Task: estimate the rev-vdW-DF2//r2SCAN+rVV10 result for the reaction Ge2H6(g) → GeH3* + GeH3* (dissociative adsorption) at the two atoms of one dimer (bare Ge and bare Ge) on otherwise H-covered Si(001)-2×1 (2.36 nm² cell) (remark: not checked against measurements).
Answer: adsorption energy before reaction (negative if bound) -0.47 eV and energy of reaction, from isolated reactants to product -1.95 eV

Q: What does r2SCAN+rVV10 give for the etch step (*Si)2GeCl2 + Cl2(g) → (*Si)GeCl3 + *SiCl (Cl2 breaking the Ge-Si back bond; once the site has reacted with 1 Cl2; Ge in place of the reacting Si atom) on (2×1)-reconstructed Si(100) carrying one Cl on every dimer atom (surface area of 1.18 nm² per cell) (remark: not checked against measurements; includes the strain of a crowded layer)?
A: The adsorption energy before reaction (negative if bound) is -0.19 eV and the reaction energy referenced to the separated reactants is -2.39 eV.

Task: estimate the rev-vdW-DF2//r2SCAN+rVV10 result for the reaction O-H* + SiHCl3 → O-SiCl3* + H2 (first ligand exchange) on amorphous SiO2 with 4.1 OH per nm² (1.45 nm² cell) (remark: not checked against measurements; one patch of a glass that a learned potential made).
Answer: reactant adsorption energy (negative if bound) -0.63 eV, reaction energy after byproduct desorption, relative to the separated reactants -1.04 eV, overall reaction energy at the most favourable site found (isolated reactants → isolated products) -1.31 eV, reaction energy from isolated reactants to adsorbed products (before desorption) -1.09 eV and ΔE for desorption of the volatile product 0.05 eV

Q: What does ωB97M-V//r2SCAN+rVV10 give for the ligand transfer F* + TiCl4 → Cl* + TiFCl3, which hands Cl to a top Al atom (originally bonded to 6 F) on α-AlF3(01-12) at its sixfold site (1.92 nm² cell) (remark: not checked against measurements)?
A: The adsorption energy before reaction (negative if bound) is -1.55 eV, the reaction energy ΔE = E(separated products) − E(separated reactants) is 0.07 eV, the reaction energy from the separated reactants to the adsorbed products, before desorption is -1.04 eV and the desorption energy of the gaseous reaction product is 1.12 eV.

Task: estimate the r2SCAN+rVV10 result for the reaction O-Hf(C5H5)(NMe2)2* + H2O → O-Hf(C5H5)(NMe2)(OH)* + HNMe2 (co-reactant's ligand exchange; following O-H* + HfCp(NMe2)3 → O-Hf(C5H5)(NMe2)2* + HNMe2; the grafted Hf is bonded to two O of the surface) on hydroxylated m-HfO<sub>2</sub>(-111) with 2.3 terminal and 2.3 bridging OH groups per nm² (A = 1.31 nm² per surface cell) (remark: not checked against measurements).
Answer: adsorption energy before reaction (negative if bound) -1.35 eV, net reaction energy including product desorption, from separated reactants to separated products -1.10 eV and reaction energy from separated reactants to adsorbed products, before desorption -0.12 eV

Q: What does ωB97M-V//r2SCAN+rVV10 with a CCSD(T) cluster correction give for the ligand transfer F* + Al(CH3)3 → CH3* + AlF(CH3)2, which hands CH3 to a top Si atom (originally bonded to 3 N and 1 F) on β-Si3N4(0001) with 6.0 F and 6.0 NH per nm² (1.50 nm² cell) (remark: not checked against measurements)?
A: The adsorption energy before reaction (negative if bound) is -0.74 eV, the reaction energy ΔE = E(separated products) − E(separated reactants) is -0.44 eV, the reaction energy from the separated reactants to the adsorbed products, before desorption is -0.96 eV and the desorption energy of the gaseous reaction product is 0.52 eV.

Task: estimate the RPBE//r2SCAN+rVV10 result for the ligand transfer O* + SOCl2 → O-SOCl* + Cl*, which hands Cl to a top W atom (originally bonded to 5 O) on clean m-WO<sub>3</sub>(001) (surface area of 1.08 nm² per cell) (remark: not checked against measurements).
Answer: adsorption energy before reaction (negative if bound) 0.29 eV and lowest reaction energy found among the sites, separated reactants to product 1.00 eV

Q: What does rev-vdW-DF2//r2SCAN+rVV10 give for the reaction SiH2Cl2(g) → SiHCl2* + H* (dissociative adsorption; SiHCl2 goes to the C atom and H to the Si atom) at an atom of a step's edge and a top atom bonded to it (bare Si and bare C) on otherwise H-terminated 4H-SiC(000-1) with bilayer steps (A = 2.62 nm² per surface cell) (remark: not checked against measurements)?
A: The adsorption energy before reaction (negative if bound) is -0.43 eV and the energy of reaction, from isolated reactants to product is -3.13 eV.